DFT results

pyrochlore Tm2Ti2O7 by r2SCAN meta-GGA -> electrons per atom (filled shells, Tm 5d) 1.1, band centre from the valence band top (filled shells, Tm 5d) -3.08 eV, electrons per atom (filled shells, Ti 3d) 1.9, band centre from the valence band top (filled shells, Ti 3d) -3.31 eV, electrons per atom (filled shells, O 2p) 4.9, band centre from the valence band top (filled shells, O 2p) -2.34 eV
Ti4As3 [I-43d, No. 220] by r2SCAN meta-GGA -> field gradient Vzz (Ti) 1.54 ×10²¹ V/m², field gradient's asymmetry (Ti) 0.00, quadrupole coupling size (Ti) 9.20 MHz, highest NQR line (Ti) 1.97 MHz, field gradient Vzz (As) 5.34 ×10²¹ V/m², field gradient's asymmetry (As) 0.00
Pd12Cu6Te [R-3, No. 148] by r2SCAN meta-GGA -> mean Bader basin volume (Pd) 15.4 Å³, mean Bader basin volume (Cu) 11.5 Å³, mean Bader basin volume (Te) 17.4 Å³
Er5Ni2In4 [Pbam, No. 55] by r2SCAN meta-GGA -> bulk modulus 76 GPa
Ca4Cu3Sb8 [P-4m2, No. 115] by r2SCAN+rVV10 -> states at the Fermi level per eV per atom of its element (Ca 3d) 0.33, states at the Fermi level per eV per atom of its element (Cu 3d) 0.17, states at the Fermi level per eV per atom of its element (Sb 5s) 0.025, states at the Fermi level per eV per atom of its element (Sb 5p) 0.60
La2Pt4Zn3Ga [P-4m2] by r2SCAN meta-GGA -> elastic constant (C11) 146 GPa, elastic constant (C12) 98.4 GPa, elastic constant (C13) 115 GPa, elastic constant (C33) 161 GPa, elastic constant (C44) 31.9 GPa, elastic constant (C66) 14.7 GPa
TlGdOSe [P4/nmm, No. 129] by r2SCAN+rVV10 -> volume 22 Å³/atom
Y6SnSi2 [Immm, No. 71] by r2SCAN meta-GGA -> mean Bader charge (Y) 1.09 e, mean Bader charge (Sn) -2.49 e, mean Bader charge (Si) -2.03 e
InSbTe3 [Pnma] by r2SCAN+rVV10 -> bulk modulus 18 GPa
ScHfIr2 [P4/mmm, No. 123] by r2SCAN meta-GGA (remark: metallic, and in good metals electrons carry most of the heat) -> electronic thermal conductivity by Wiedemann Franz at 300 K (PBEsol) 57 W/(m K), bulk over shear modulus 2.37, longitudinal sound speed 4.43 km/s, transverse sound speed 2.30 km/s, mean sound speed 2.57 km/s, Debye temperature 298 K, minimum lattice thermal conductivity 0.76 W/(m K)
C7H5KOS [C2/c] by r2SCAN+rVV10 -> elastic constant (C44) 6.3 GPa, elastic constant (C55) 4.9 GPa, elastic constant (C66) 5.4 GPa, elastic constant (C15) -1.6 GPa, elastic constant (C25) 0.2 GPa, elastic constant (C35) -1.9 GPa
RbPtO2 [Cmcm, No. 63] by r2SCAN meta-GGA -> nearest neighbours (Pt–O) 1.97 Å, nearest neighbours (Rb–O) 2.83 Å
Li2AuNpO6 [C2/m, No. 12] by r2SCAN meta-GGA -> nearest neighbours (Np–O) 1.81 Å, nearest neighbours (Li–O) 1.96 Å, nearest neighbours (Au–O) 1.98 Å
Sr2Rh2Si [C2/c] by r2SCAN meta-GGA -> energy of formation -0.6 eV/atom
SrFe2(P2O7)2 [P-1] by r2SCAN+U -> hole mass (at 27° from a) 3.3 m_e, hole mass (at 31° from c) 8.7 m_e, hole mass (at 31° from the normal to the ac plane) 25 m_e
SrCaSb2As2 [Pm, No. 6] by r2SCAN+rVV10 -> elastic constant (C44) 16.9 GPa, elastic constant (C55) 28.2 GPa, elastic constant (C66) 36.2 GPa, elastic constant (C15) -5.4 GPa, elastic constant (C25) -1.1 GPa, elastic constant (C35) 0.0 GPa